First-principles data

1. monoclinic hafnium oxide [P2₁/c], nearest-neighbor Ta_Hf–C_O pair, charge 0, spin 1/2, on the O site with 4 Hf at a mean 2.20 Å, about C1 symmetry, nucleus: Hf with 6 O at 2.03 to 2.29 Å and 1 C at 2.25 Å, 2.25 Å from the atom with the most spin: DD-PBE0 on HSE06 geometries (remark: hardly checked against measurements for such a metal; this charge is never the stable one; the isotropic part lacks core polarization) isotropic component of the ¹⁷⁷Hf hyperfine tensor 33.1 MHz, axial part (A∥ − A_iso)/2 of the ¹⁷⁷Hf hyperfine tensor 4.91 MHz
2. HZO [Pc], nearest-neighbor Ti_Hf–La_Zr pair, polar orthorhombic phase, Hf and Zr in alternate (001) planes, charge -2, spin 1/2, about C1 symmetry, nucleus: Hf with 7 O at 2.04 to 2.23 Å, 3.49 Å from the atom with the most spin: DD-PBE0 on HSE06 geometries (remark: hardly checked against measurements for such a metal; the isotropic part lacks core polarization) isotropic component of the ¹⁷⁷Hf hyperfine tensor 5.29 MHz, axial part (A∥ − A_iso)/2 of the ¹⁷⁷Hf hyperfine tensor 0.17 MHz